According to GGA-PBEsol, Sn₃CSi₂ [Imm2] has an energy of formation of 0.43 eV per atom.

According to PET-MAD-S 1.6 (machine-learned potential), Ga6AlN7 [R3m] has an energy of formation of -0.81 eV per atom.

At the SCAN level, Pd2InAl [Fm-3m] shows an energy of formation of -0.72 eV per atom.

At the r²SCAN level, Mo₄AlSnC₂ [P-6m2] shows an energy of formation of -0.07 eV per atom.

According to PET-OMAD-S+D3(BJ) (machine-learned potential), Bi₃AlSe₆ [R3m] has an energy of formation of -0.45 eV per atom.

According to GGA-PBEsol, Ca2NH [R-3m] has an energy of formation of -0.90 eV per atom.

According to LDA, Cs₂Sb₂SeTe₃ [P1] (remark: doubtful: it includes the strain energy of another functional's geometry) has an energy of formation of -0.49 eV per atom.

According to rSCAN, SrTiPt2Sn [I-4m2] (remark: doubtful: it includes the strain energy of another functional's geometry) has an energy of formation of -0.82 eV per atom.

According to PET-OMat-S (machine-learned potential), Zr₃In [Pmmm] has an energy of formation of -0.19 eV per atom.

According to BLYP, Ni₆Ga₄AlSi [I4/mmm] (remark: doubtful: it includes the strain energy of another functional's geometry) has an energy of formation of -0.21 eV per atom.

According to r²SCAN, CsKPdBr₄ [I-4m2] has an energy of formation of -1.46 eV per atom.

At the vdW-DF2 level, Mo2WAl9 [Fmmm] shows an energy of formation of -0.23 eV per atom.

At the MS2 level, InGaAl₂P₂Sb₂ [P2] shows an energy of formation of -0.27 eV per atom.

At the GGA-PBEsol level, FeRu₃Ga₁₂ [Amm2] shows an energy of formation of -0.34 eV per atom.

According to GGA-PBEsol, Hg₂Be₃S₂Te₃ [Imm2] has an energy of formation of -0.34 eV per atom.

At the LDA level, NiGeF₆ [R-3] (remark: doubtful: it includes the strain energy of another functional's geometry) shows an energy of formation of -2.27 eV per atom.

At the MACE-MPA-0 (machine-learned potential) level, PtCu3Al4 [P4/mmm] shows an energy of formation of -0.37 eV per atom.

According to HSE, CdSnSTe [Cm] has an energy of formation of -0.38 eV per atom.

At the BEEF-vdW level, V₂Ag₃Au₅ [Amm2] shows an energy of formation of 0.10 eV per atom.

At the WC level, CdHg₄Zn₃S₈ [P3m1] (remark: doubtful: it includes the strain energy of another functional's geometry) shows an energy of formation of -0.43 eV per atom.

According to PET-OMat-S (machine-learned potential), LaPd5P [P4/mmm] has an energy of formation of -0.68 eV per atom.

At the TM level, W2Mo2S7Se [P3m1] (remark: doubtful: it includes the strain energy of another functional's geometry) shows an energy of formation of -0.92 eV per atom.

At the HSE level, Cs₂SnI₃Br [I4mm] (remark: doubtful: it includes the strain energy of another functional's geometry) shows an energy of formation of -1.33 eV per atom.

At the GGA-PBEsol level, GePbS₄ [I-4] shows an energy of formation of -0.15 eV per atom.

At the GGA-PBEsol level, AlGaNb₂O₈ [Cm] shows an energy of formation of -2.64 eV per atom.

According to vdW-DF-cx, In₃Ga₃As₄Bi₂ [P3m1] has an energy of formation of -0.10 eV per atom.

According to AM05, Tl₂MgSiS₄ [I-42m] has an energy of formation of -0.72 eV per atom.

At the MACE-MPA-0 (machine-learned potential) level, ZnPd₂Cu [Fm-3m] shows an energy of formation of -0.39 eV per atom.

At the PET-OMat-S (machine-learned potential) level, NiAlGa [Amm2] shows an energy of formation of -0.36 eV per atom.

At the N12 level, Ba2AgSbO6 [I4/m] shows an energy of formation of -1.70 eV per atom.

According to r²SCAN, Pb₃MgSeTe₃ [Amm2] has an energy of formation of -0.66 eV per atom.

According to SOGGA, Rb₂TaNbO₆ [Imm2] (remark: doubtful: it includes the strain energy of another functional's geometry) has an energy of formation of -2.56 eV per atom.